Calculations on Ag2Na3H5 (C2/m) with HSE06 yield a calculated minimum direct band gap of 2.625 eV and an orientationally averaged effective hole mass (harmonic average) of 0.987 mₑ.

With OFR2, we obtain for monoclinic CuAl3 (No. 11) a mean density of states in a window of roughly ±0.2 eV centred on EF of 0.328 states/eV per atom.

With DSH, we obtain for rhombohedral Y2SH4 (No. 166) a calculated band gap Eg of 2.29 eV.

With BEEF-vdW, we obtain for hexagonal SrAl (No. 194) a calculated band gap Eg of 0.00 eV.

Calculations on rhombohedral Li4BaSb2 (No. 166) with PBEsol yield a bulk modulus B0 of 31 GPa.

With r2SCAN, we obtain for hexagonal YSc3 (No. 194) a ρ_calc of 3.448 g/cm³, an average nearest-neighbor distance of 3.296 angstrom, a unit-cell parameter a of 6.846 angstrom, a lattice parameter c of 5.311 angstrom and an average nearest-neighbor distance at the 12-coordinate Sc site of 3.362 angstrom.

With MS2, we obtain for trigonal Ru2Ni (No. 164) (biaxially strained by +1.6% in the (0001) plane) (remark: doubtful) an energy difference ΔE with respect to the unstrained lattice of 12.57 meV atom⁻¹.

Calculations on monoclinic Cu3ScIn2O6 (No. 12) with PBEsol (remark: doubtful: it relaxed to a cell whose proportions differ from the given one's by over 8%) yield a mean atomic volume of 13.4 A^3/atom.

Calculations on monoclinic In5GaAs2Sb4 (No. 5) with LDA yield a heat of formation of -0.13 eV/atom.

With HSE12s, we obtain for tetragonal ZrIr2Zn (No. 123) (biaxially strained by +0.75% in the (110) plane) a lowest zone-center optical phonon frequency (negative if imaginary) of 132.9 cm-1.

Calculations on tetragonal Mo2CuRh (No. 123) (lattice fixed to that of Mo2IrRh) with LDA yield a mean density of states in a window of roughly ±0.2 eV centred on EF of 1.029 states/eV per atom and a ⟨vF⟩ of 3.461 10⁵ m/s.

Calculations on ZrSn2S5Se (P3m1) with rVV10 yield a heat of formation of -0.84 eV/atom.

Calculations on cubic WNi3 (No. 223) with HISS yield a mean atomic volume of 11.5 A^3/atom.

With r2SCAN+D3(BJ), we obtain for Ba3AsBr3 (Pm-3m) an orientationally averaged effective hole mass (harmonic average) of 0.372 mₑ.

With LDA, we obtain for orthorhombic CaSn2Se3 (No. 71) ([001], [010] shear strain component = +2.25%) a lowest zone-center optical phonon frequency (negative if imaginary) of 53.47 cm-1.

With PBEsol, we obtain for rhombohedral InGa4AsBi4 (No. 160) a mean atomic volume of 31.0 A^3/atom.

Calculations on tetragonal LaMn2Ga2 (No. 139) with PBEsol (remark: not the ground state) yield an elastic stiffness c13 of 70.81 GPa, an elastic stiffness c33 of 109.2 GPa, an elastic stiffness c44 of 48.34 GPa, a largest atomic spin magnetic moment of 2.640 μB, a Poisson's ratio (Voigt–Reuss–Hill average) of 0.334 and a longitudinal wave velocity of the polycrystalline aggregate of 4.229 km s⁻¹.

Calculations on MgCo2Al3 (P4/mmm) (on the lattice of MgRu2Al3) with PBEsol yield a mean density of states in a window of roughly ±0.2 eV centred on EF of 0.428 states/eV per atom, a near-EF spin polarization of -0.92 %, a largest atomic spin magnetic moment of 0.659 μB, a direction-averaged Drude plasma frequency of 3.911 eV, an unscreened plasma energy in the basal plane of 4.173 eV and a c-axis Drude plasma frequency of 3.325 eV.

Calculations on Mg4AlNbO8 (F-43m) with LDA yield a mean atomic volume of 10.2 A^3/atom.

With PBEsol, we obtain for tetragonal Cs4NaLi3Se4 (No. 121) an average electron effective mass of 0.37 mₑ.

With PBEsol, we obtain for trigonal Ca2ZnO3 (No. 164) (remark: without LO-TO splitting) a highest optical phonon frequency at Γ of 517 cm-1.

Calculations on orthorhombic W2IrNi (No. 47) with r2SCAN+rVV10 yield a calculated band gap Eg of 0.00 eV.

With LDA, we obtain for rhombohedral NaZr2SbTe2 (No. 166) a mean density of states in a window of roughly ±0.2 eV centred on EF of 0.345 states/eV per atom.

With PBEsol, we obtain for tetragonal TiPtCuZn (No. 119) (remark: without LO-TO splitting) a highest optical phonon frequency at Γ of 239 cm-1.